First-principles data

Crystal & System & Theory & Remark & Mean length of the stretching bonds [Å] & Cartesian force constant between the bond's two atoms (along the bond) [eV/Å²] & Hydrogen-bond length from H to O [Å] \\
\hline
amorphous SiO$_{2}$ surface model (OH coverage = 4.1 nm⁻²) & band of the O-H stretch of hydrogen-bonded OH bonded to Si (the lower in wavenumber of 2 such; one mode per cell) at the reacting site after the step (O)2Hf(NEtMe)2* + H2O → (O)2Hf(NEtMe)(OH)* + HNEtMe (earlier: Hf(NEtMe)4 binds at O-H and loses NEtMe as HNEtMe, then the grafted group loses NEtMe as HNEtMe to another O-H), 1.5 nm² supercell & r²SCAN+rVV10 & one small patch, and a learned potential made the glass; the product may have lower forms & 0.984 & 38.5 & 1.61 \\